Ru(EtCp)2 adsorbed on bare TiN(100), molecularly adsorbed at 0.86 per nm²
functional: rev-vdW-DF2
remark: the same calculation in r2SCAN+rVV10 missed its lab check
Ead (negative values indicate attraction to the surface): -0.85 eV

initially bare Cu(111), then modified (added F: 1.5 per nm²), recoil ejection of Cu from the surface, kick along the outward normal to the Cu atom, which has 9 Cu-Cu and 1 Cu-F bonds to the surface and lies 1.40 Å below the highest atom, 0.66 nm² cell at 0 K, one trajectory after a recoil of 5.706 eV
functional: r2SCAN molecular dynamics
remark: may be off, as the trajectory didn't conserve energy well
copper height increase Δh at 13.99 fs: 0.57 Å
copper height increase Δh at 25.69 fs: 1.02 Å
copper height increase Δh at 40.74 fs: 1.54 Å
copper height increase Δh at 57.29 fs: 2.06 Å
copper height increase Δh at 76.2 fs: 2.58 Å
copper height increase Δh at 95.81 fs: 3.03 Å

protolytic equilibrium [Zr(C2H3O2)(OH)3(H2O)2] ⇌ [Zr(C2H3O2)(OH)4(H2O)]⁻ + H⁺ in aqueous medium, ligand, in any protonation state: acetate
functional: ωB97M-V/SMD//B3LYP-D4 with no outer waters and a literature proton hydration energy
remark: this method missed its lab check; the method's mean absolute error on like measurements is 4.1 log units
acid ionization constant (pK_a) at 25 °C: 6.3
ΔrG° at 25 °C: 36.0 kJ/mol

wurtzite AlN with Ca on 25% of the cation sites and Si on 25% of the cation sites, stress-free, one quasi-random Al24Ca12Si12N48 cell
functional: hybrid DFT (HSE06)
remark: not checked against measurements
unit-cell edge length a: 3.241 Å
c-axis length: 5.074 Å

reaction CH2CHC(O)CCHC* + O* → CHCHC(O)CCHC* + OH* on the Mo(110) surface
functional: optB88-vdW//rev-vdW-DF2
remark: the same calculation in rev-vdW-DF2 missed its lab check
activation energy Ea (reference: reactants adsorbed separately): 1.55 eV

aqueous oxidation of the Si-As bond of SiH2(OH)-AsH2 (a cluster model of arsenic-doped silicon) by H2O2, 3 extra explicit H2O, [etchant] = 1 M, multistep oxidation pathway
functional: DLPNO-CCSD(T)/CBS//B3LYP-D4 plus ωB97M-V/SMD solvation
remark: this method missed its lab check; the change with temperature is unreliable
common logarithm of the transition-state theory (TST) rate per bond per second in 1 molar etchant at 80 °C: -4.2

the aqueous cleavage of the Si-Si bond of Si(SiH3)2(OH)-SiH3 (a cluster model of silicon) by water, 3 further explicit waters, in pure water, associative path
functional: LC-ωPBE-D3(BJ)/SMD//B3LYP-D4
remark: this method missed its lab check
Gibbs energy change ΔG for forming the prereaction complex from the separated reactants at 25 °C: 10.4 kJ/mol
first transition-state Gibbs energy referenced to infinitely separated reactants (silicon–oxygen bond formation and 2 hydrogen transfers, 25 °C): 97.6 kJ/mol
ΔG(separated reactants → intermediate adduct) at 25 °C: 96.7 kJ/mol
relative Gibbs energy of TS2 at 25 °C (Si-Si bond cleavage and 2 H transfers, separated reactants = 0): 119.3 kJ/mol
Gibbs energy ΔG of the post-reactive complex relative to the reactants at infinite separation (25 °C): -65.3 kJ/mol

gas-phase dissociative electron attachment e⁻ + PMe2Ph → PMe2 + Ph⁻
functional: r2SCAN-D4//ωB97X-D3(BJ)
remark: not checked against measurements
minimum energy thermochemically required for the reaction at 0 K: 2.42 eV

pseudomorphic Ti on Mg(0001), 2 monolayers
functional: r2SCAN+rVV10
vacuum level relative to the Fermi level: 3.97 eV
minimum first-layer–substrate Mg distance: 3.09 Å
magnitude of the topmost atomic layer's Hirshfeld magnetic moment per atom (spin only): 1.52 Bohr magnetons
d-band center (εd) of the topmost layer relative to EF: 1.14 eV

gas-phase reaction Ru(cymene) + Si(NH2)4 → RuH(NHSi(NH2)3)(cymene), second reactant: a molecular model of an amino group; surface modeled: silicon nitride; cymene: p-cymene
functional: PBE0-D3(BJ)//ωB97X-D3(BJ) (ωB97X-V for some structures)
remark: not checked against measurements; another of the model's groups binds in the highest saddle, which may lie too low
activation enthalpy ΔH‡ at 298 K for the singlet pathway from isolated reactants: -94.1 kJ/mol

amorphous InGaZnO4, O atom (bonded to 2 In and 1 Zn; 3.61 Å from the defect) at an O vacancy (charge +2; the missing O was bonded to 1 In, 1 Ga and 1 Zn; nearest metals In at 2.1 Å, Ga at 2.3 Å, Zn at 2.4 Å, In at 3.0 Å and In at 3.4 Å)
functional: DFT (r2SCAN)
remark: not checked against measurements; a learned potential made the glass; without the cell's charged background, about 0.2 eV higher per unit of positive charge; with the core hole its sign may differ
O 1s BE shift (initial state only) vs. mean O BE of the defect-free film: -0.40 eV
O 1s binding energy shift without final-state effects, relative to the same atom in the absence of the defect: 0.12 eV

F adatom layer on Ti5Si3(0001) terminated by both Si and Ti atoms, A = 1.44 nm²
functional: RPBE//rev-vdW-DF2
remark: not checked against measurements; the surface itself rearranges; at best metastable in rev-vdW-DF2; its magnetic state may differ from rev-vdW-DF2's; the program warned about an electronic state; may be far too high, as forms that rebuild the surface were set aside
average formation energy per adsorbed species at 18.1 per square nanometre, relative to F2 in the gas phase: -3.26 eV

clean (0001) facet of Ru, inhibitor layer of pyridine (bound by pyridine → pyridine*), surface cell area 1.57 nm², 0.6 molecules nm⁻²
functional: r2SCAN+rVV10
fraction of surface area covered by the molecules' vdW spheres: 0.21
widest opening diameter: 8.6 Å
mean vertical distance from the surface to the molecules' topmost atoms: 2.6 Å

vapor-phase H2O addition to MoO2F2 producing MoO(OH)2F2
functional: r2SCAN-D4//ωB97X-D3(BJ)
remark: not checked against measurements
enthalpy change from reactants to products at 298 K: -30.4 kJ/mol

gas-phase dissociation BMe(NEt2) → BMe + NEt2
functional: PBE0-D3(BJ)//ωB97X-D3(BJ)
remark: not checked against measurements
dissociation energy at 0 K: 4.28 eV

reaction Ni(acac)2* + H* → Ni(acac)* + Hacac* on Ni/Si-terminated NiSi(111), Hacac: acetylacetone (enol), acac: acetylacetonate
functional: optB88-vdW//rev-vdW-DF2
remark: the same calculation in rev-vdW-DF2 missed its lab check; an adsorbed state has a lower form, perhaps behind a barrier; only an estimate, as no saddle converged
activation energy Ea (reference: reactants adsorbed separately): 0.87 eV

α-cristobalite SiO2(101) with a surface chlorine density of 4.9 nm⁻², etch step (*O)3SiCl + HF(g) + NH3(g) → (*O)3SiF + HCl(g) + NH3(g) (HF replacing Cl, with NH3 as the proton's relay), in-plane cell area of 1.63 nm²
functional: transition-state theory on HSE06-D3(BJ)//r2SCAN+rVV10
remark: r2SCAN+rVV10 missed its lab check on barriers; the products lie above the transition state
decadic logarithm of the barrier-crossing rate constant in s⁻¹ from the adsorbed state at 25 °C: 4.9
decadic logarithm of the barrier-crossing rate constant in s⁻¹ from the adsorbed state at 250 °C: 7.4
decadic logarithm of the barrier-crossing rate constant in s⁻¹ from the adsorbed state at 600 °C: 8.6

m-ZrO2(-111), clean surface, ligand transfer O* + NbCl5 → O-NbCl4* + Cl*, which hands Cl to a top Zr atom (originally bonded to 6 O), cell area 1.33 nm²
functional: HSE06-D3(BJ)//r2SCAN+rVV10
remark: not checked against measurements
initial-state adsorption energy E_ads (negative values indicate binding): -3.70 eV
E(product) − E(separated reactants): -4.12 eV

reaction Al(CH3CH(CH2)CH3)2(Me-amd)* → Al(CH3CH(CH2)CH3)2* + Me-amd* on Al-terminated θ-CuAl2(001), Me-amd: N,N'-dimethylacetamidinate
functional: optB88-vdW//rev-vdW-DF2
remark: the same calculation in rev-vdW-DF2 missed its lab check; the path may rise further; only an estimate, as no saddle converged
Ea from the adsorbed reactant: 0.99 eV
transition-state energy referenced to the vapour-phase reactant: -1.12 eV

CH2NCH2CH2N on Al/Ni-terminated NiAl(110)
functional: optB88-vdW//rev-vdW-DF2
remark: the same calculation in rev-vdW-DF2 missed its lab check
reaction energy to form it from the gases CH4, NH3 and H2: 2.96 eV

ligand substitution [Al(H2O)6]³⁺ + C4H4O4²⁻ → [Al(C4H4O4)(H2O)5]⁺ + H2O in water, ligand, in any protonation state: succinate
functional: ωB97M-V/SMD//B3LYP-D4 with 12 explicit outer waters
remark: this method missed its lab check; the method's mean absolute error on like measurements is 1.8 log units
log10 of the complex formation constant at 25 °C: 6.2
ΔrG° at 25 °C: -35.5 kJ/mol

rutile GeO2, complex formed by a vacant germanium site and fluorine on the oxygen site, charge -2, spin 1/2, about Cs symmetry, nucleus: F with 2 Ge at 1.90 to 1.91 Å, part of the defect, 3.97 Å from the atom with the most spin
functional: hybrid DFT (HSE06)
integrated spin magnetization in the atom's Voronoi volume: 0.000 electrons

oxygen vacancy with incorporated nitrogen near the interface between amorphous Al2O3 and the amorphous InGa3Zn2O8 beneath it, within non-crystalline Al2O3, 1.2 Å from interface no. 1
functional: hybrid DFT (HSE06)
remark: one site in one model; this method missed its lab check
isotropic part of the 14N hyperfine tensor at the atom with the largest spin, charge state 0: 25.5 MHz

amorphous-phase In2O3, In atom (neighbours O at 2.03, 2.05, 2.06 and 2.12 Å; nearest metal In at 3.33 Å; 2.32 Å from the defect) at an O vacancy (charge +2; the missing O was bonded to 4 In; nearest metals In at 2.2 Å, In at 2.3 Å, In at 2.3 Å, In at 2.7 Å and In at 3.6 Å)
functional: DFT (r2SCAN)
remark: such values missed their lab check, which had only other elements; a learned potential made the glass; includes a lasting rearrangement of the glass
quadrupole coupling constant C_Q of ¹¹⁵In: 167 MHz
quadrupolar asymmetry parameter ηQ: 0.24